{"formula": "Cs2NaLiSe2", "sg": "P-4m2", "xc": "GGA-PBEsol", "lowest zone-center optical phonon frequency (negative if imaginary) [cm⁻¹]": 47.43, "average high-frequency dielectric constant": 4.370, "n∞ (orientational average)": 2.090, "extraordinary minus ordinary refractive index": -0.037}
{"formula": "Fe5Li", "sg": "P4/mmm", "xc": "r²SCAN", "lowest zone-center optical phonon frequency (negative if imaginary) [cm⁻¹]": 63.53}
{"formula": "Zr4CoAg", "sg": "P4/mmm", "xc": "GGA-PBEsol", "lowest zone-center optical phonon frequency (negative if imaginary) [cm⁻¹]": 67.65}
{"formula": "Sc3CoAl3Ge2", "sg": "P-62m", "xc": "GGA-PBEsol", "lowest zone-center optical phonon frequency (negative if imaginary) [cm⁻¹]": 168.1}
{"formula": "Ga3PAs2", "sg": "P63mc", "xc": "GGA-PBEsol", "lowest zone-center optical phonon frequency (negative if imaginary) [cm⁻¹]": 39.22, "mean κ_lat (T = 300 K) [W/(m K)]": 28.83, "κph(300 K) perpendicular to the c axis [W/(m K)]": 32.15, "lattice thermal conductivity parallel to c (300 K) [W/(m K)]": 22.18, "Tr(κL)/3 at 300 K with zero isotopic mass variance [W/(m K)]": 29.43}
{"formula": "Pt2Cu2AsPS4", "sg": "Cm", "case": "at 4 GPa", "xc": "MACE-MPA-0 (machine-learned potential)", "lowest zone-center optical phonon frequency (negative if imaginary) [cm⁻¹]": 78.41}
{"formula": "NbCo2", "sg": "Immm", "xc": "PET-OMat-S (machine-learned potential)", "lowest zone-center optical phonon frequency (negative if imaginary) [cm⁻¹]": 144.7}
{"formula": "Hf3GeSn2", "sg": "P3m1", "xc": "HSE", "lowest zone-center optical phonon frequency (negative if imaginary) [cm⁻¹]": 18.92}
{"formula": "N", "sg": "C2221", "xc": "HSE06+D3", "lowest zone-center optical phonon frequency (negative if imaginary) [cm⁻¹]": 46.30}
{"formula": "SrMgO2", "sg": "P4/nmm", "case": "on the lattice of BaMgO2", "xc": "r²SCAN", "lowest zone-center optical phonon frequency (negative if imaginary) [cm⁻¹]": 45.92, "average high-frequency dielectric constant": 3.373, "n∞ (orientational average)": 1.837, "extraordinary minus ordinary refractive index": 0.052}
{"formula": "Mg4SiGeO8", "sg": "P3m1", "xc": "GGA-PBEsol", "lowest zone-center optical phonon frequency (negative if imaginary) [cm⁻¹]": 133.2, "average high-frequency dielectric constant": 3.051, "n∞ (orientational average)": 1.747, "extraordinary minus ordinary refractive index": 0.048}
{"formula": "TiMnTe4", "sg": "P-3m1", "case": "at 2 GPa", "xc": "r2SCAN+rVV10", "lowest zone-center optical phonon frequency (negative if imaginary) [cm⁻¹]": 28.97}